Computed values

LAK with a full core hole on r²SCAN geometries gives an O atom (neighbours Zn at 1.98 Å (which has 4 O), In at 2.11 Å (5 O), Zn at 2.12 Å (5 O), In at 2.27 Å (6 O)) in amorphous mixed oxide of indium, gallium and zinc in the atomic proportions 2:2:1 (pristine, quenched model 4, 1 eV broadening, energies calibrated against the measured ZnO peak) (remark: not checked against measurements; a learned potential made the glass) an O K-edge XANES peak height (absolute cross section, peak 1 of 3) of 0.89 Mb, a X-ray absorption cross-section σ at the 2nd of 3 O K-edge peaks of 0.71 Mb and an oxygen K-edge X-ray absorption cross section at peak 3 of 3 of 0.54 Mb.
transition-state theory on rev-vdW-DF2//r²SCAN+rVV10 (no better than guessing on published processes) predicts that the initial uptake of HfCl4 after the inhibitor butanal (100 Pa; a full layer wherever it stays) on bare ruthenium(0001) versus amorphous SiO₂, OH coverage 4.1 nm⁻² (P_prec = 10 Pa) (remark: this method missed its lab check on sticking probabilities; first steps on ideal surfaces, not a film's selectivity; one patch of a glass that a learned potential made; the slab has a lower form; this approach missed its lab check on selectivity; uptake on Ru(0001) is rough) has a decadic logarithm of the uptake rate ratio r(Ru(0001))/r(SiO₂) at 150 °C of -3.1, a decadic logarithm of the uptake rate ratio r(Ru(0001))/r(SiO₂) at 250 °C of -3.0 and a decadic logarithm of the uptake rate ratio r(Ru(0001))/r(SiO₂) at 350 °C of -2.6.
transition-state theory on rev-vdW-DF2//r²SCAN+rVV10 gives the reaction SiH2I2 → SiH2I* + I* at a full inhibitor layer of (dimethylamino)trimethylsilane (bound by SiMe3(NMe2) → SiC5H14N* + ½ H2; 2.0 per nm²) on bare W(110) (1.48 nm² cell, gas at 10 Pa) (remark: not checked against measurements; from a constrained structure, not a true saddle; the inhibitors move aside, over an unknown barrier; the top may be a constrained point on the way into the layer; with estimated vibrations) a log10 of the forward rate constant from the adsorbed state (s⁻¹) at 400 °C of 6.8.
HSE06 on r²SCAN geometries predicts that a Zn atom (bonded to 4 O at 1.91 to 2.01 Å) in amorphous ternary oxide containing gallium and zinc in a mole ratio of 1 to 5 (defect-free quenched configuration #2) (remark: such values missed their lab check; a learned potential made the glass) has a ⁶⁷Zn quadrupole coupling constant (C_Q) of 14.3 MHz.